Simulation summary

Calculations on a surface Al atom (bonded to 5 O, and to Br of the adsorbate; 2.0 Å below the adsorbate-free surface's top heavy atom) beside intact adsorbed HfBr4 on amorphous Al2O3 with 7.2 OH per nm² (coverage 0.90 per nm²) with HSE06 ΔSCF on r2SCAN+rVV10 geometries (remark: its lab check passed, but had no case like this; one small patch, and a learned potential made the glass; the surface is metastable, as it has a lower form; its calibration, in a metal, may not carry over; a bond of the surface opens) yield an Al 2p3/2 binding energy (referenced to the vacuum level of the adsorbate-free surface, calibrated to one measured line) of 79.69 eV.